Calculated properties

Crystal & System & Theory & Remark & Mean energy of the minority-spin W d level in the conduction band (above the valence band edge) [eV] & Bottom of the minority-spin W d level in the conduction band (above the valence band edge) [eV] & Top of the minority-spin W d level in the conduction band (above the valence band edge) [eV] & Filling of the minority-spin W d level in the conduction band [%] & Share on W of the minority-spin W d level in the conduction band [%] \\
\hline
α-Ga2O3 (R-3c) with W on 6.25% of the Ga sites (2.6×10²¹ cm⁻³) & periodic array of neutral dopants, at the undoped r2SCAN lattice, no spin-orbit coupling & HSE06 on r2SCAN geometries & not checked against measurements & 7.48 & 7.30 & 7.73 & 0.0 & 67 \\